crystal & space group & case & method & net spin on all the C atoms [electrons] & net spin on all the Si atoms [electrons] \\
\hline
4H-carborundum & P6_3mc, hexagonal & defect pair of C on the Si site and a missing Si atom (CSi–VSi), 4H, charge state -1, S = 3/2, hexagonal and quasi-cubic Si sites, approximately Cs symmetry & r2SCAN on HSE06 geometries & 2.88 & 0.12 \\